DFT results

Task: estimate the RPBE ΔSCF on r2SCAN+rVV10 geometries result for a surface Ru atom (bonded to 9 Ru, and to O and C of the adsorbate; 1.2 Å below the adsorbate-free surface's top heavy atom; one of 3 alike) beside intact adsorbed Cr(CO)6 on Ru(0001)-(2×2) with 0.25 ML of O in hcp sites (surface coverage 0.99 nm⁻²) (remark: its lab check passed, but had no case like this; at best metastable, as a reacted form is lower).
Answer: Ru 3d5/2 BE (vs. E$_{F}$, one-point calibration to experiment) 279.85 eV and Ru 3d5/2 BE shift from the substrate signal -0.14 eV